Q: What does LAK on r2SCAN geometries give for a Zn atom (neighbours O at 1.93, 2.10 and 2.13 Å; H at 1.62 Å; nearest metal Zn at 2.87 Å; 1.62 Å from the defect) at an O vacancy holding two H (charge +2; as one H on metal and a hydroxyl; the missing O was bonded to 3 Zn; nearest metals Zn at 1.8 Å, Zn at 2.2 Å, Zn at 2.5 Å, Zn at 3.2 Å and In at 3.7 Å) in InGaZnO4 quenched into the amorphous state at 270 K ps⁻¹ (remark: such values missed their lab check; a learned potential made the glass; the sign means little, as η is near 1)?
A: The quadrupole coupling C_Q of ⁶⁷Zn is -28.2 MHz and the field-gradient asymmetry η is 0.93.